Relaxed structures from a DFT study of the reaction O-H* + GeCl4 → O-GeCl3* + HCl (first ligand exchange) on hydroxylated α-Al2O3(0001), with 15.3 bridging OH per nm²

They can include metastable forms, forms that only their symmetry keeps from distorting, and reference structures, such as a clean host or a free molecule. Many lattices were held, and may come from another functional. Learned potentials proposed many of the starting structures, and made any amorphous part.

A slab (49 Al, 3 Cl, 1 Ge, 20 H and 84 O atoms), relaxed in r2SCAN+rVV10 with the first 35 atoms held:
157
Lattice="12.5758 0 0 -6.2879 10.891 0 0 0 25" pbc="T T F"
Al 0.001 0 6
Al 8.085 1.556 6
Al 3.594 3.112 6
Al -0.897 4.668 6
Al 7.187 6.224 6
Al 2.696 7.78 6
Al -1.796 9.335 6
O 11.002 0.59 6.137
O 1.299 1.069 6.137
O 3.871 1.453 6.137
O 6.511 2.146 6.137
O 9.383 2.625 6.137
O -0.621 3.009 6.137
O 2.019 3.702 6.137
O 4.892 4.181 6.137
O 7.464 4.565 6.137
O -2.472 5.258 6.137
O 0.401 5.737 6.137
O 2.972 6.121 6.137
O 5.612 6.814 6.137
O -4.091 7.293 6.137
O -1.519 7.677 6.137
O 1.121 8.369 6.137
O 3.994 8.848 6.137
O 6.565 9.233 6.137
O -3.37 9.925 6.137
O -0.498 10.404 6.137
O 2.074 10.789 6.137
Al 5.391 1.038 7.002
Al 0.899 2.594 7.002
Al 8.984 4.149 7.002
Al 4.492 5.705 7.002
Al 0.001 7.261 7.002
Al -4.491 8.817 7.002
Al 3.594 10.373 7.002
Al 2.696 0.518 7.277
Al 10.779 2.074 7.279
Al 6.29 3.631 7.278
Al 1.797 5.188 7.278
Al -2.694 6.743 7.278
Al 5.39 8.299 7.281
Al 0.9 9.856 7.277
O 4.278 0.068 8.275
O 6.79 0.562 8.275
O 9.599 0.933 8.277
O -0.214 1.623 8.28
O 2.297 2.113 8.273
O 5.109 2.488 8.276
O 7.871 3.179 8.278
O 10.382 3.67 8.274
O 0.617 4.046 8.28
O 3.375 4.735 8.284
O 5.887 5.224 8.274
O 8.701 5.599 8.274
O -1.108 6.288 8.281
O 1.4 6.783 8.28
O 4.201 7.149 8.286
O 6.97 7.846 8.275
O -3.091 8.34 8.271
O -0.278 8.711 8.276
O 2.475 9.404 8.278
O 4.99 9.895 8.275
O -4.774 10.268 8.276
Al 3.596 3.106 9.14
Al -0.898 4.663 9.146
Al 7.185 6.222 9.145
Al -1.793 9.336 9.142
Al 8.089 1.557 9.153
Al 2.691 7.787 9.153
Al 6.289 10.887 9.157
Al 5.397 1.039 9.605
Al 0.892 2.585 9.603
Al 8.981 4.151 9.605
Al 4.486 5.706 9.614
Al 0.003 7.266 9.608
Al -4.494 8.821 9.604
Al 3.594 10.376 9.61
O 8.309 7.187 10.446
O -1.52 7.902 10.448
O 3.805 8.738 10.447
O 8.362 0.124 10.461
O 11.189 0.481 10.464
O 1.112 0.964 10.465
O 3.874 1.674 10.456
O 6.699 2.04 10.465
O 9.2 2.523 10.463
O -0.62 3.24 10.457
O 2.207 3.573 10.457
O 4.701 4.074 10.463
O 7.467 4.793 10.456
O -2.281 5.15 10.455
O 0.228 5.645 10.483
O 2.939 6.325 10.492
O 5.804 6.7 10.452
O 1.313 8.245 10.482
O 6.564 9.46 10.455
O -3.183 9.816 10.455
O -0.678 10.3 10.452
Al 2.693 0.516 11.381
Al 10.785 2.076 11.388
Al 6.297 3.644 11.391
Al 1.797 5.138 11.365
Al -2.693 6.749 11.375
Al 5.403 8.297 11.398
Al 0.909 9.853 11.386
Al 12.549 0.009 11.734
Al 8.065 1.583 11.723
Al 3.6 3.112 11.7
Al -0.93 4.698 11.712
Al 7.189 6.257 11.706
Al 2.724 7.795 11.719
Al -1.817 9.361 11.7
O -0.276 8.889 12.537
O 6.944 0.442 12.604
H 4.836 0.597 12.633
O 9.607 1.111 12.565
O -0.421 1.543 12.623
O 2.466 2.005 12.617
H 0.344 2.143 12.648
O 5.129 2.662 12.565
O 7.659 3.108 12.622
O -2.04 3.563 12.603
O 0.613 4.257 12.56
O 3.188 4.655 12.571
O 6.04 5.146 12.583
O 8.721 5.768 12.552
O -1.324 6.224 12.611
H 4.468 6.419 12.645
H -0.612 6.885 12.614
O 4.258 7.364 12.56
O 6.801 7.778 12.594
O -2.936 8.231 12.593
H 7.551 8.395 12.619
O 2.283 9.312 12.622
O 5.118 9.773 12.58
O -4.76 10.442 12.555
O -2.213 10.88 12.613
H 8.411 3.726 12.653
H 3.044 9.92 12.676
O 1.624 6.753 12.822
H 7.315 0.163 13.446
H 2.875 1.666 13.42
H -1.661 3.285 13.441
H -2.557 7.96 13.434
H 5.352 9.409 13.438
H 9.778 1.346 13.477
H 5.325 2.893 13.474
H 0.71 4.457 13.495
H 2.862 4.505 13.463
H 6.365 4.911 13.456
H 8.885 6.027 13.46
H -0.184 9.15 13.456
H -4.597 10.639 13.478
Ge 1.762 6.989 14.518
Cl 0.035 7.9 15.432
Cl 1.751 5.013 15.462
Cl 3.396 7.961 15.463

A slab (49 Al, 3 Cl, 1 Ge, 20 H and 84 O atoms), relaxed in r2SCAN+rVV10 with the first 35 atoms held:
157
Lattice="12.5758 0 0 -6.2879 10.891 0 0 0 25" pbc="T T F"
Al 0.001 0 6
Al 8.085 1.556 6
Al 3.594 3.112 6
Al -0.897 4.668 6
Al 7.187 6.224 6
Al 2.696 7.78 6
Al -1.796 9.335 6
O 11.002 0.59 6.137
O 1.299 1.069 6.137
O 3.871 1.453 6.137
O 6.511 2.146 6.137
O 9.383 2.625 6.137
O -0.621 3.009 6.137
O 2.019 3.702 6.137
O 4.892 4.181 6.137
O 7.464 4.565 6.137
O -2.472 5.258 6.137
O 0.401 5.737 6.137
O 2.972 6.121 6.137
O 5.612 6.814 6.137
O -4.091 7.293 6.137
O -1.519 7.677 6.137
O 1.121 8.369 6.137
O 3.994 8.848 6.137
O 6.565 9.233 6.137
O -3.37 9.925 6.137
O -0.498 10.404 6.137
O 2.074 10.789 6.137
Al 5.391 1.038 7.002
Al 0.899 2.594 7.002
Al 8.984 4.149 7.002
Al 4.492 5.705 7.002
Al 0.001 7.261 7.002
Al -4.49 8.817 7.002
Al 3.594 10.373 7.002
Al 2.695 0.516 7.28
Al 10.778 2.073 7.28
Al 6.292 3.63 7.278
Al 1.797 5.191 7.275
Al -2.695 6.744 7.278
Al 5.391 8.299 7.278
Al 0.899 9.855 7.28
O 4.274 0.071 8.284
O 6.785 0.56 8.28
O 9.598 0.932 8.279
O -0.216 1.625 8.284
O 2.294 2.117 8.281
O 5.108 2.489 8.281
O 7.872 3.174 8.282
O 10.386 3.663 8.279
O 0.614 4.043 8.282
O 3.379 4.73 8.275
O 5.892 5.221 8.274
O 8.703 5.595 8.275
O -1.115 6.292 8.273
O 1.398 6.785 8.275
O 4.213 7.155 8.268
O 6.974 7.845 8.274
O -3.094 8.341 8.272
O -0.284 8.715 8.278
O 2.476 9.404 8.277
O 4.99 9.895 8.274
O -4.776 10.27 8.277
Al 3.599 3.111 9.136
Al -0.906 4.67 9.143
Al 7.196 6.221 9.149
Al 8.087 1.551 9.16
Al 2.702 7.788 9.153
Al -1.801 9.336 9.158
Al 6.285 10.886 9.152
Al 5.39 1.034 9.616
Al 0.892 2.583 9.601
Al 8.981 4.14 9.614
Al 4.513 5.71 9.59
Al -0.011 7.283 9.601
Al -4.493 8.813 9.607
Al 3.587 10.371 9.616
O 0.206 5.632 10.438
O 2.984 6.346 10.415
O 5.815 6.695 10.44
O -1.53 7.907 10.447
O 8.356 0.121 10.464
O 11.186 0.476 10.468
O 1.103 0.96 10.468
O 3.853 1.685 10.466
O 6.691 2.036 10.471
O 9.206 2.517 10.476
O -0.593 3.231 10.501
O 2.199 3.611 10.464
O 4.695 4.08 10.473
O 7.461 4.782 10.46
O -2.279 5.131 10.453
O 8.306 7.18 10.454
O 1.307 8.242 10.474
O 3.801 8.737 10.451
O 6.558 9.448 10.453
O -3.191 9.814 10.462
O -0.688 10.297 10.472
Al 1.802 5.25 11.239
Al 2.679 0.509 11.384
Al 10.789 2.065 11.417
Al 6.296 3.626 11.404
Al -2.69 6.74 11.375
Al 5.389 8.275 11.381
Al 0.902 9.848 11.406
Al 8.066 1.572 11.733
Al 3.585 3.125 11.693
Al -0.906 4.69 11.716
Al 7.174 6.236 11.717
Al -1.821 9.363 11.735
Al 6.242 10.857 11.721
Al 2.674 7.787 11.752
O 4.242 7.294 12.483
O 4.035 0.01 12.612
O 6.928 0.445 12.598
O 9.607 1.108 12.574
O 2.352 2.08 12.567
O 5.088 2.663 12.577
O 7.654 3.095 12.626
O -1.981 3.552 12.625
O 3.196 4.688 12.634
O 6.021 5.116 12.583
H 3.969 5.301 12.624
O 8.715 5.753 12.55
O -1.318 6.212 12.56
O 1.614 6.582 12.613
O 6.772 7.755 12.606
O -2.944 8.221 12.602
H 7.531 8.361 12.64
O -0.277 8.872 12.556
O 2.262 9.308 12.626
O 5.112 9.74 12.586
O -4.772 10.45 12.555
H 4.79 0.622 12.664
O -0.449 1.462 12.664
H 1.072 3.441 12.733
H 8.391 3.73 12.662
O 0.717 4.348 12.659
H -0.594 6.854 12.651
H 3.027 9.908 12.675
H 0.406 1.898 12.761
H 4.363 7.33 13.44
H 7.245 0.171 13.463
H 9.776 1.315 13.494
H 2.595 1.936 13.491
H 5.232 2.884 13.499
H -1.647 3.332 13.499
H 6.31 4.896 13.473
H 8.9 5.971 13.465
H -2.583 7.945 13.45
H -0.052 8.924 13.487
H 5.41 9.454 13.453
H -4.568 10.582 13.481
Ge 1.821 5.502 14.054
Cl 2.005 3.578 15.223
Cl 3.455 6.479 15.23
Cl 0.145 6.271 15.255

A slab (49 Al, 3 Cl, 1 Ge, 20 H and 84 O atoms), relaxed in r2SCAN+rVV10 with the first 35 atoms held:
157
Lattice="12.5758 0 0 -6.2879 10.891 0 0 0 25" pbc="T T F"
Al 0.001 0 6
Al 8.085 1.556 6
Al 3.594 3.112 6
Al -0.897 4.668 6
Al 7.187 6.224 6
Al 2.696 7.78 6
Al -1.796 9.335 6
O 11.002 0.59 6.137
O 1.299 1.069 6.137
O 3.871 1.453 6.137
O 6.511 2.146 6.137
O 9.383 2.625 6.137
O -0.621 3.009 6.137
O 2.019 3.702 6.137
O 4.892 4.181 6.137
O 7.464 4.565 6.137
O -2.472 5.258 6.137
O 0.401 5.737 6.137
O 2.972 6.121 6.137
O 5.612 6.814 6.137
O -4.091 7.293 6.137
O -1.519 7.677 6.137
O 1.121 8.369 6.137
O 3.994 8.848 6.137
O 6.565 9.233 6.137
O -3.37 9.925 6.137
O -0.498 10.404 6.137
O 2.074 10.789 6.137
Al 5.391 1.038 7.002
Al 0.899 2.594 7.002
Al 8.984 4.149 7.002
Al 4.492 5.705 7.002
Al 0.001 7.261 7.002
Al -4.491 8.817 7.002
Al 3.594 10.373 7.002
Al 2.695 0.518 7.281
Al 10.78 2.073 7.279
Al 6.29 3.63 7.278
Al 1.798 5.187 7.279
Al -2.695 6.743 7.275
Al 5.389 8.3 7.281
Al 0.9 9.855 7.277
O 4.277 0.069 8.277
O 6.788 0.559 8.275
O 9.6 0.932 8.276
O -0.213 1.623 8.279
O 2.296 2.123 8.289
O 5.11 2.491 8.281
O 7.871 3.177 8.276
O 10.382 3.67 8.272
O 0.622 4.043 8.284
O 3.376 4.729 8.287
O 5.884 5.22 8.279
O 8.698 5.599 8.271
O -1.115 6.29 8.272
O 1.4 6.78 8.276
O 4.203 7.149 8.281
O 6.97 7.846 8.275
O -3.092 8.34 8.272
O -0.283 8.712 8.273
O 2.479 9.403 8.273
O 4.992 9.895 8.274
O -4.773 10.269 8.276
Al 8.089 1.553 9.149
Al -0.9 4.667 9.14
Al 7.185 6.221 9.143
Al -1.795 9.335 9.145
Al 0.001 0 9.155
Al 3.602 3.109 9.153
Al 2.693 7.784 9.152
Al 5.396 1.037 9.607
Al 0.898 2.594 9.616
Al 8.978 4.146 9.601
Al 4.487 5.704 9.615
Al 0 7.268 9.598
Al -4.495 8.819 9.603
Al 3.594 10.37 9.607
O 0.195 5.63 10.443
O 8.309 7.186 10.446
O 1.315 8.253 10.449
O 3.806 8.734 10.447
O 8.363 0.121 10.457
O 11.189 0.476 10.462
O 1.112 0.964 10.464
O 3.865 1.675 10.451
O 6.703 2.037 10.458
O 9.199 2.518 10.459
O -0.626 3.232 10.457
O 2.21 3.607 10.52
O 4.689 4.076 10.496
O 7.465 4.791 10.451
O -2.294 5.144 10.453
O 2.961 6.308 10.482
O 5.802 6.702 10.454
O -1.515 7.901 10.455
O 6.566 9.46 10.454
O -3.181 9.809 10.456
O -0.678 10.297 10.46
Al 2.693 0.504 11.378
Al 10.78 2.065 11.384
Al 6.304 3.643 11.388
Al 1.739 5.198 11.372
Al -2.691 6.743 11.374
Al 5.398 8.302 11.396
Al 0.916 9.84 11.377
Al 12.552 0.01 11.733
Al 8.066 1.576 11.714
Al 3.593 3.098 11.726
Al -0.947 4.679 11.7
Al 7.191 6.259 11.701
Al 2.717 7.786 11.724
Al -1.809 9.349 11.709
O 5.147 2.661 12.536
O 1.556 6.659 12.543
O 6.944 0.438 12.611
H 4.841 0.574 12.619
O 9.603 1.1 12.561
O -0.425 1.54 12.623
O 2.453 1.975 12.593
O 7.661 3.099 12.62
O 10.523 3.55 12.603
O 0.595 4.233 12.566
O 6.041 5.144 12.567
O 8.719 5.764 12.552
O -1.319 6.21 12.607
H 4.523 6.45 12.634
H -0.583 6.846 12.597
O 4.249 7.377 12.585
O 6.794 7.776 12.595
O -2.936 8.22 12.593
H 7.54 8.4 12.622
O -0.27 8.872 12.564
O 2.278 9.306 12.608
O 5.119 9.777 12.578
O -4.761 10.427 12.555
O -2.213 10.867 12.615
H 0.332 2.151 12.651
H 8.417 3.712 12.661
H 3.044 9.906 12.652
O 3.212 4.581 12.814
H 7.366 0.144 13.424
H 2.805 1.673 13.436
H 5.444 2.563 13.44
H -1.655 3.268 13.431
H 6.353 4.906 13.444
H -2.557 7.94 13.43
H 5.358 9.409 13.433
H 9.776 1.344 13.47
H 0.631 4.566 13.467
H 8.871 6.025 13.461
H 1.553 6.605 13.5
H -0.125 9.174 13.462
H -4.594 10.634 13.475
Ge 3.34 4.597 14.521
Cl 3.686 2.678 15.444
Cl 4.841 5.834 15.382
Cl 1.513 5.29 15.466
